First-principles data

Ag2HgSiTeS3 (Cm), electrons
functional: r²SCAN + SOC
remark: The undoped crystal's own electrons and holes change the coefficient by 10 μV/K or more up to 10¹⁸ per cm³ at 600 K and up to 10¹⁹ at 900 K, and the second set's often at heavier doping and lower temperature too. Those values hang on the gap, and on giving electrons and holes the same relaxation time. r2SCAN usually makes a gap too narrow. HSE06 gives these bands a gap of 1.09 eV
Seebeck coefficient S at T = 900 K and doping concentration 1e+18 cm⁻³: -246 μV K⁻¹
Seebeck coefficient S at T = 900 K and doping concentration 1e+19 cm⁻³: -265 μV K⁻¹
Seebeck coefficient S at T = 900 K and doping concentration 1e+20 cm⁻³: -144 μV K⁻¹

layered LiRhO2 (R-3m), electrons
functional: r²SCAN + SOC
Seebeck coefficient S at T = 900 K and doping concentration 1e+18 cm⁻³: -817 μV K⁻¹
Seebeck coefficient S at T = 900 K and doping concentration 1e+19 cm⁻³: -619 μV K⁻¹
Seebeck coefficient S at T = 900 K and doping concentration 1e+20 cm⁻³: -421 μV K⁻¹
Seebeck coefficient S at T = 900 K and doping concentration 1e+21 cm⁻³: -229 μV K⁻¹

LiInSi2O6 (C2/c), holes
functional: r²SCAN + SOC
remark: The holes are so heavy that they may hop rather than move in bands, which the calculation assumes
Seebeck coefficient S at T = 900 K and doping concentration 1e+18 cm⁻³: 844 μV K⁻¹
Seebeck coefficient S at T = 900 K and doping concentration 1e+19 cm⁻³: 646 μV K⁻¹
Seebeck coefficient S at T = 900 K and doping concentration 1e+20 cm⁻³: 448 μV K⁻¹
Seebeck coefficient S at T = 900 K and doping concentration 1e+21 cm⁻³: 252 μV K⁻¹

LuYO2(O2) (Cm), holes
functional: r²SCAN + SOC
Seebeck coefficient S at T = 900 K and doping concentration 1e+18 cm⁻³: 848 μV K⁻¹
Seebeck coefficient S at T = 900 K and doping concentration 1e+19 cm⁻³: 650 μV K⁻¹
Seebeck coefficient S at T = 900 K and doping concentration 1e+20 cm⁻³: 452 μV K⁻¹
Seebeck coefficient S at T = 900 K and doping concentration 1e+21 cm⁻³: 260 μV K⁻¹

GeAsSe (Pnna), holes
functional: HSE06 + SOC
Seebeck coefficient S at T = 900 K and doping concentration 1e+18 cm⁻³: 773 μV K⁻¹
Seebeck coefficient S at T = 900 K and doping concentration 1e+19 cm⁻³: 575 μV K⁻¹
Seebeck coefficient S at T = 900 K and doping concentration 1e+20 cm⁻³: 376 μV K⁻¹
Seebeck coefficient S at T = 900 K and doping concentration 1e+21 cm⁻³: 178 μV K⁻¹

Ca2NbN3 (C2/c), electrons
functional: r²SCAN + SOC
Seebeck coefficient S at T = 900 K and doping concentration 1e+18 cm⁻³: -638 μV K⁻¹
Seebeck coefficient S at T = 900 K and doping concentration 1e+19 cm⁻³: -440 μV K⁻¹
Seebeck coefficient S at T = 900 K and doping concentration 1e+20 cm⁻³: -248 μV K⁻¹
Seebeck coefficient S at T = 900 K and doping concentration 1e+21 cm⁻³: -93 μV K⁻¹

Cd2SnGeP4 (I-4), holes
functional: r²SCAN + SOC
remark: The undoped crystal's own electrons and holes change the coefficient by 10 μV/K or more up to 10¹⁸ per cm³ at 900 K, and the second set's often at heavier doping and lower temperature too. Those values hang on the gap, and on giving electrons and holes the same relaxation time. r2SCAN usually makes a gap too narrow. HSE06 gives these bands a gap of 1.44 eV
Seebeck coefficient S at T = 900 K and doping concentration 1e+18 cm⁻³: 671 μV K⁻¹
Seebeck coefficient S at T = 900 K and doping concentration 1e+19 cm⁻³: 484 μV K⁻¹
Seebeck coefficient S at T = 900 K and doping concentration 1e+20 cm⁻³: 293 μV K⁻¹
Seebeck coefficient S at T = 900 K and doping concentration 1e+21 cm⁻³: 130 μV K⁻¹

AgBiMo2O8 (I-4), electrons
functional: HSE06 + SOC
Seebeck coefficient S at T = 900 K and doping concentration 1e+18 cm⁻³: -744 μV K⁻¹
Seebeck coefficient S at T = 900 K and doping concentration 1e+19 cm⁻³: -546 μV K⁻¹
Seebeck coefficient S at T = 900 K and doping concentration 1e+20 cm⁻³: -348 μV K⁻¹
Seebeck coefficient S at T = 900 K and doping concentration 1e+21 cm⁻³: -160 μV K⁻¹

NaSmSe2 (R-3m), electrons
functional: DFT-HSE06
Seebeck coefficient S at T = 900 K and doping concentration 1e+18 cm⁻³: -662 μV K⁻¹
Seebeck coefficient S at T = 900 K and doping concentration 1e+19 cm⁻³: -464 μV K⁻¹
Seebeck coefficient S at T = 900 K and doping concentration 1e+20 cm⁻³: -270 μV K⁻¹
Seebeck coefficient S at T = 900 K and doping concentration 1e+21 cm⁻³: -107 μV K⁻¹

barium hexathiodiphosphate(IV) (P21/c), holes
functional: HSE06 + SOC
Seebeck coefficient S at T = 900 K and doping concentration 1e+18 cm⁻³: 805 μV K⁻¹
Seebeck coefficient S at T = 900 K and doping concentration 1e+19 cm⁻³: 606 μV K⁻¹
Seebeck coefficient S at T = 900 K and doping concentration 1e+20 cm⁻³: 408 μV K⁻¹
Seebeck coefficient S at T = 900 K and doping concentration 1e+21 cm⁻³: 211 μV K⁻¹

magnesium diselenite (Pbcn), holes
functional: r²SCAN + SOC
Seebeck coefficient S at T = 900 K and doping concentration 1e+18 cm⁻³: 705 μV K⁻¹
Seebeck coefficient S at T = 900 K and doping concentration 1e+19 cm⁻³: 507 μV K⁻¹
Seebeck coefficient S at T = 900 K and doping concentration 1e+20 cm⁻³: 310 μV K⁻¹
Seebeck coefficient S at T = 900 K and doping concentration 1e+21 cm⁻³: 127 μV K⁻¹

CaPdBN (P4/nmm), electrons
functional: HSE06 + SOC
Seebeck coefficient S at T = 900 K and doping concentration 1e+18 cm⁻³: -22 μV K⁻¹
Seebeck coefficient S at T = 900 K and doping concentration 1e+19 cm⁻³: -28 μV K⁻¹
Seebeck coefficient S at T = 900 K and doping concentration 1e+20 cm⁻³: -74 μV K⁻¹
Seebeck coefficient S at T = 900 K and doping concentration 1e+21 cm⁻³: -104 μV K⁻¹

HoWO4Cl (C2/m), electrons
functional: r²SCAN + SOC
Seebeck coefficient S at T = 900 K and doping concentration 1e+18 cm⁻³: -677 μV K⁻¹
Seebeck coefficient S at T = 900 K and doping concentration 1e+19 cm⁻³: -479 μV K⁻¹
Seebeck coefficient S at T = 900 K and doping concentration 1e+20 cm⁻³: -284 μV K⁻¹
Seebeck coefficient S at T = 900 K and doping concentration 1e+21 cm⁻³: -110 μV K⁻¹

WMoS4 (Amm2), electrons
functional: HSE06 + SOC
Seebeck coefficient S at T = 900 K and doping concentration 1e+18 cm⁻³: -736 μV K⁻¹
Seebeck coefficient S at T = 900 K and doping concentration 1e+19 cm⁻³: -538 μV K⁻¹
Seebeck coefficient S at T = 900 K and doping concentration 1e+20 cm⁻³: -342 μV K⁻¹
Seebeck coefficient S at T = 900 K and doping concentration 1e+21 cm⁻³: -158 μV K⁻¹

Ga2Se2S (Cc), electrons
functional: HSE06 + SOC
Seebeck coefficient S at T = 900 K and doping concentration 1e+18 cm⁻³: -453 μV K⁻¹
Seebeck coefficient S at T = 900 K and doping concentration 1e+19 cm⁻³: -261 μV K⁻¹
Seebeck coefficient S at T = 900 K and doping concentration 1e+20 cm⁻³: -112 μV K⁻¹

Ba2VN3 (Cmce), electrons
functional: r²SCAN + SOC
Seebeck coefficient S at T = 900 K and doping concentration 1e+18 cm⁻³: -674 μV K⁻¹
Seebeck coefficient S at T = 900 K and doping concentration 1e+19 cm⁻³: -476 μV K⁻¹
Seebeck coefficient S at T = 900 K and doping concentration 1e+20 cm⁻³: -283 μV K⁻¹
Seebeck coefficient S at T = 900 K and doping concentration 1e+21 cm⁻³: -121 μV K⁻¹

PbSnTe2 (R-3m), electrons
functional: r²SCAN + SOC
remark: The undoped crystal's own electrons and holes change the coefficient by 10 μV/K or more up to 10¹⁸ per cm³ at 300 K, up to 10¹⁹ at 600 K and up to 10²⁰ at 900 K, and the second set's often at heavier doping and lower temperature too. Those values, of which some even have their sign reversed, hang on the gap, and on giving electrons and holes the same relaxation time. r2SCAN usually makes a gap too narrow. HSE06 gives these bands a gap of 0.06 eV
Seebeck coefficient S at T = 900 K and doping concentration 1e+18 cm⁻³: 30 μV K⁻¹
Seebeck coefficient S at T = 900 K and doping concentration 1e+19 cm⁻³: -28 μV K⁻¹
Seebeck coefficient S at T = 900 K and doping concentration 1e+20 cm⁻³: -171 μV K⁻¹
Seebeck coefficient S at T = 900 K and doping concentration 1e+21 cm⁻³: -107 μV K⁻¹

CaSn2F6 (P-1), electrons
functional: r²SCAN + SOC
Seebeck coefficient S at T = 900 K and doping concentration 1e+18 cm⁻³: -711 μV K⁻¹
Seebeck coefficient S at T = 900 K and doping concentration 1e+19 cm⁻³: -513 μV K⁻¹
Seebeck coefficient S at T = 900 K and doping concentration 1e+20 cm⁻³: -318 μV K⁻¹
Seebeck coefficient S at T = 900 K and doping concentration 1e+21 cm⁻³: -141 μV K⁻¹

Ag2AlBS4 (I-4), electrons
functional: r²SCAN + SOC
Seebeck coefficient S at T = 900 K and doping concentration 1e+18 cm⁻³: -526 μV K⁻¹
Seebeck coefficient S at T = 900 K and doping concentration 1e+19 cm⁻³: -334 μV K⁻¹
Seebeck coefficient S at T = 900 K and doping concentration 1e+20 cm⁻³: -180 μV K⁻¹
Seebeck coefficient S at T = 900 K and doping concentration 1e+21 cm⁻³: -106 μV K⁻¹

BaTiGe2O7 (C2), electrons
functional: r²SCAN + SOC
remark: The electrons are so heavy that they may hop rather than move in bands, which the calculation assumes
Seebeck coefficient S at T = 900 K and doping concentration 1e+18 cm⁻³: -814 μV K⁻¹
Seebeck coefficient S at T = 900 K and doping concentration 1e+19 cm⁻³: -615 μV K⁻¹
Seebeck coefficient S at T = 900 K and doping concentration 1e+20 cm⁻³: -416 μV K⁻¹
Seebeck coefficient S at T = 900 K and doping concentration 1e+21 cm⁻³: -213 μV K⁻¹

MgCdTe2 (Pmc21), electrons
functional: HSE06 + SOC
Seebeck coefficient S at T = 900 K and doping concentration 1e+18 cm⁻³: -404 μV K⁻¹
Seebeck coefficient S at T = 900 K and doping concentration 1e+19 cm⁻³: -216 μV K⁻¹
Seebeck coefficient S at T = 900 K and doping concentration 1e+20 cm⁻³: -90 μV K⁻¹

strontium zirconium selenide (Pnma), electrons
functional: HSE06 + SOC
Seebeck coefficient S at T = 900 K and doping concentration 1e+18 cm⁻³: -284 μV K⁻¹
Seebeck coefficient S at T = 900 K and doping concentration 1e+19 cm⁻³: -381 μV K⁻¹
Seebeck coefficient S at T = 900 K and doping concentration 1e+20 cm⁻³: -199 μV K⁻¹
Seebeck coefficient S at T = 900 K and doping concentration 1e+21 cm⁻³: -54 μV K⁻¹

LiMoS2 (P-1), electrons
functional: r²SCAN + SOC
remark: The undoped crystal's own electrons and holes change the coefficient by 10 μV/K or more up to 10¹⁸ per cm³ at 900 K, and the second set's often at heavier doping and lower temperature too. Those values hang on the gap, and on giving electrons and holes the same relaxation time. r2SCAN usually makes a gap too narrow. HSE06 gives these bands a gap of 1.59 eV
Seebeck coefficient S at T = 900 K and doping concentration 1e+18 cm⁻³: -529 μV K⁻¹
Seebeck coefficient S at T = 900 K and doping concentration 1e+19 cm⁻³: -563 μV K⁻¹
Seebeck coefficient S at T = 900 K and doping concentration 1e+20 cm⁻³: -371 μV K⁻¹
Seebeck coefficient S at T = 900 K and doping concentration 1e+21 cm⁻³: -176 μV K⁻¹

WTe2 (P-6m2), holes
functional: r²SCAN + SOC
remark: The undoped crystal's own electrons and holes change the coefficient by 10 μV/K or more up to 10¹⁹ per cm³ at 900 K, and the second set's often at heavier doping and lower temperature too. Those values hang on the gap, and on giving electrons and holes the same relaxation time. r2SCAN usually makes a gap too narrow
Seebeck coefficient S at T = 900 K and doping concentration 1e+18 cm⁻³: 93 μV K⁻¹
Seebeck coefficient S at T = 900 K and doping concentration 1e+19 cm⁻³: 396 μV K⁻¹
Seebeck coefficient S at T = 900 K and doping concentration 1e+20 cm⁻³: 240 μV K⁻¹
Seebeck coefficient S at T = 900 K and doping concentration 1e+21 cm⁻³: 100 μV K⁻¹

Ba8SrB6N12 (Pm-3m), holes
functional: r²SCAN + SOC
Seebeck coefficient S at T = 900 K and doping concentration 1e+18 cm⁻³: 793 μV K⁻¹
Seebeck coefficient S at T = 900 K and doping concentration 1e+19 cm⁻³: 595 μV K⁻¹
Seebeck coefficient S at T = 900 K and doping concentration 1e+20 cm⁻³: 397 μV K⁻¹
Seebeck coefficient S at T = 900 K and doping concentration 1e+21 cm⁻³: 205 μV K⁻¹

caesium pentafluorotellurate(IV) (Pnma), holes
functional: HSE06 + SOC
remark: The holes are so heavy that they may hop rather than move in bands, which the calculation assumes
Seebeck coefficient S at T = 900 K and doping concentration 1e+18 cm⁻³: 840 μV K⁻¹
Seebeck coefficient S at T = 900 K and doping concentration 1e+19 cm⁻³: 642 μV K⁻¹
Seebeck coefficient S at T = 900 K and doping concentration 1e+20 cm⁻³: 443 μV K⁻¹
Seebeck coefficient S at T = 900 K and doping concentration 1e+21 cm⁻³: 244 μV K⁻¹

Hf(SeO3)2 (P21/c), electrons
functional: r²SCAN + SOC
Seebeck coefficient S at T = 900 K and doping concentration 1e+18 cm⁻³: -728 μV K⁻¹
Seebeck coefficient S at T = 900 K and doping concentration 1e+19 cm⁻³: -529 μV K⁻¹
Seebeck coefficient S at T = 900 K and doping concentration 1e+20 cm⁻³: -334 μV K⁻¹
Seebeck coefficient S at T = 900 K and doping concentration 1e+21 cm⁻³: -155 μV K⁻¹

Sr2BN2Cl (Pnma), electrons
functional: HSE06 + SOC
Seebeck coefficient S at T = 900 K and doping concentration 1e+18 cm⁻³: -526 μV K⁻¹
Seebeck coefficient S at T = 900 K and doping concentration 1e+19 cm⁻³: -330 μV K⁻¹
Seebeck coefficient S at T = 900 K and doping concentration 1e+20 cm⁻³: -150 μV K⁻¹

tetradymite-type Sb2Te2Se, electrons
functional: HSE06 + SOC
Seebeck coefficient S at T = 900 K and doping concentration 1e+18 cm⁻³: -33 μV K⁻¹
Seebeck coefficient S at T = 900 K and doping concentration 1e+19 cm⁻³: -168 μV K⁻¹
Seebeck coefficient S at T = 900 K and doping concentration 1e+20 cm⁻³: -149 μV K⁻¹

ScWN3 (P21/m), electrons
functional: r²SCAN + SOC
Seebeck coefficient S at T = 900 K and doping concentration 1e+18 cm⁻³: -650 μV K⁻¹
Seebeck coefficient S at T = 900 K and doping concentration 1e+19 cm⁻³: -453 μV K⁻¹
Seebeck coefficient S at T = 900 K and doping concentration 1e+20 cm⁻³: -266 μV K⁻¹
Seebeck coefficient S at T = 900 K and doping concentration 1e+21 cm⁻³: -130 μV K⁻¹

MoNiP8 (P-31c), electrons
functional: r²SCAN + SOC
remark: The undoped crystal's own electrons and holes change the coefficient by 10 μV/K or more up to 10²⁰ per cm³ at 300 K, up to 10²¹ at 600 K and up to 10²¹ at 900 K, and the second set's often at heavier doping and lower temperature too. Those values, of which some even have their sign reversed, hang on the overlap, and on giving electrons and holes the same relaxation time. r2SCAN can close a real gap. HSE06 gives these bands no gap
Seebeck coefficient S at T = 900 K and doping concentration 1e+18 cm⁻³: 15 μV K⁻¹
Seebeck coefficient S at T = 900 K and doping concentration 1e+19 cm⁻³: 14 μV K⁻¹
Seebeck coefficient S at T = 900 K and doping concentration 1e+20 cm⁻³: 9 μV K⁻¹
Seebeck coefficient S at T = 900 K and doping concentration 1e+21 cm⁻³: -30 μV K⁻¹

BaLa2O4 (Cmcm), electrons
functional: HSE06 + SOC
Seebeck coefficient S at T = 900 K and doping concentration 1e+18 cm⁻³: -597 μV K⁻¹
Seebeck coefficient S at T = 900 K and doping concentration 1e+19 cm⁻³: -400 μV K⁻¹
Seebeck coefficient S at T = 900 K and doping concentration 1e+20 cm⁻³: -210 μV K⁻¹
Seebeck coefficient S at T = 900 K and doping concentration 1e+21 cm⁻³: -68 μV K⁻¹